Calculated properties

compound	space group	case	method	remark	result
ruthenium	Fm-3m, No. 225	in tension along [221], other stresses relaxed	r²SCAN	this method missed its lab check; in r2SCAN an instability sets in before the peak	ideal tensile strength (ITS, first local maximum in true stress) 43.4 GPa; σ<sub>ideal</sub>/E 0.077
tin disulfide	P-3m1, No. 164	1T polytype, in tension along [0001], other stresses relaxed	rev-vdW-DF2	the same calculation in r2SCAN+rVV10 missed its lab check	ideal tensile strength (ITS, first local maximum in true stress) 1.34 GPa
Sn replacing Au at the Σ7 (321)[-111] symmetrical tilt grain boundary in face-centred cubic Au	-	one Sn atom per 0.32 nm² of boundary, pulled along its normal at 0 K with the lateral lattice held, 44-site bicrystal 5.1 Å across at its narrowest with boundaries 12 Å apart	PBEsol	not checked against measurements; usually a few % past an instability	peak normal stress σ<sub>max</sub> in an ab initio tensile test 9.8 GPa
zirconium diboride	P6/mmm, No. 191	AlB2-type structure, in tension along [0001], other stresses relaxed	PBEsol	the same calculation in r2SCAN missed its lab check	ideal tensile strength (ITS, first local maximum in true stress) 58.0 GPa